crystal & functional & remark & result \\
\hline
elementary step RhH(CO)2* + H* → Rh(CO)2* + H2* on Rh(111) & rev-vdW-DF2 & the barrier may be too low, as DFT didn't follow the whole path & transition-state Rh–H bond length for the bond being broken 2.37 Å; length of the forming H-H bond at the TS 1.06 Å; transition-state imaginary-mode wavenumber with immobile slab atoms, sign dropped 260 cm-1; net charge on the adsorbate at the saddle point (Bader partitioning) 0.03 e; change in forward activation energy on including zero-point energy -0.04 eV \\
decomposition RhH(PF3)2* → Rh(PF3)2* + H* over MnP-structured RhSi (011), Si termination, axes b < a < c & rev-vdW-DF2 & - & transition-state Rh–H bond length for the bond being broken 2.26 Å; transition-state imaginary-mode wavenumber with immobile slab atoms, sign dropped 434 cm-1; net charge on the adsorbate at the saddle point (Bader partitioning) -0.46 e; change in forward activation energy on including zero-point energy -0.06 eV \\
the reaction RhH(PF3)4* + H* → Rh(PF3)4* + H2* on Al/Rh-terminated RhAl(110) & rev-vdW-DF2 & the barrier may be too low, as DFT didn't follow the whole path & transition-state Rh–H bond length for the bond being broken 2.33 Å; length of the forming H-H bond at the TS 0.96 Å; transition-state imaginary-mode wavenumber with immobile slab atoms, sign dropped 563 cm-1; net charge on the adsorbate at the saddle point (Bader partitioning) -0.66 e; change in forward activation energy on including zero-point energy -0.07 eV \\